LaRh<sub>2</sub>Ga<sub>2</sub> in P4/nmm by LDA (remark: doubtful: it includes the strain energy of another functional's geometry) -> formation energy per atom -0.80 eV/atom
ordered Rb<sub>0.8</sub>K<sub>0.2</sub>I in Immm by PET-OMat-S+D3(BJ) (machine-learned potential) -> formation energy per atom -1.75 eV/atom
Hf<sub>4</sub>MnRu in Pmmn by PBEsol -> formation energy per atom -0.30 eV/atom
Ag<sub>3</sub>Sn in P6<sub>3</sub>/mmc by r²SCAN -> formation energy per atom 0.02 eV/atom [experiment: Ag3Sn (Pmmn): formation enthalpy -16.8 kJ/mol, or -0.0435 eV/atom (298 K)]
Ge3ZrO8 in P-42m by PBEsol -> formation energy per atom -2.05 eV/atom
Cu3In4Sn in P4mm by optB88-vdW -> formation energy per atom 0.15 eV/atom
LuAgPb in P6<sub>3</sub>mc by HSE06 (remark: doubtful: it includes the strain energy of another functional's geometry) -> formation energy per atom -0.42 eV/atom
ZrTa<sub>2</sub>Se<sub>4</sub>Te<sub>2</sub> in P3m1 by r²SCAN-L (remark: doubtful: it includes the strain energy of another functional's geometry) -> formation energy per atom -0.86 eV/atom
B2 UAs by r²SCAN -> formation energy per atom -0.96 eV/atom [experiment: UAs (Fm-3m): formation enthalpy -234.3 kJ/mol (298 K)]
Al5Sb4As in R-3m by TM -> formation energy per atom 0.01 eV/atom
Zr<sub>2</sub>NbMoS<sub>8</sub> in Imm2 by r²SCAN+D3(BJ) -> formation energy per atom -1.36 eV/atom
HfTi3V8N4 in I4mm by r²SCAN -> formation energy per atom -1.01 eV/atom
Hf3Ru2Ni in I4/mmm, I4/mmm order with 67% unlike pairs by MS0 (remark: doubtful: it includes the strain energy of another functional's geometry) -> formation energy per atom -0.68 eV/atom
Ag<sub>2</sub>MnGeSe<sub>4</sub> in I-42m by PET-OMat-S (machine-learned potential) -> formation energy per atom -0.26 eV/atom
In3PAs2 in P-3m1 by PET-OMat-S (machine-learned potential) -> formation energy per atom -0.02 eV/atom
CoPdTi<sub>2</sub> in Pm by MACE-MPA-0 (machine-learned potential) (remark: doubtful) -> formation energy per atom -0.40 eV/atom
Al<sub>3</sub>Ga<sub>2</sub>P<sub>2</sub>As<sub>3</sub> in Cm by r²SCAN -> formation energy per atom -0.59 eV/atom
Ga<sub>5</sub>N<sub>2</sub>P<sub>2</sub>As in C222<sub>1</sub> by WC (remark: doubtful: it includes the strain energy of another functional's geometry) -> formation energy per atom -0.23 eV/atom
Hf<sub>2</sub>ZrSe<sub>4</sub>Te<sub>2</sub> in P-3m1 by r²SCAN+D3(BJ) -> formation energy per atom -1.37 eV/atom
ZnSb2 in P-3m1 by PET-OMat-S (machine-learned potential) -> formation energy per atom 0.09 eV/atom
Gd<sub>2</sub>Zn<sub>2</sub>Cu in C2/m by HSE06 -> formation energy per atom -0.25 eV/atom
ordered Mg<sub>0.8</sub>Hg<sub>0.2</sub>Se in R-3m by r²SCAN -> formation energy per atom -1.15 eV/atom
BaZnAsF in P4/nmm by r²SCAN -> formation energy per atom -2.13 eV/atom
Pt<sub>3</sub>Ni<sub>3</sub>Cd<sub>2</sub> in Pmmm by LDA (remark: doubtful: it includes the strain energy of another functional's geometry) -> formation energy per atom -0.03 eV/atom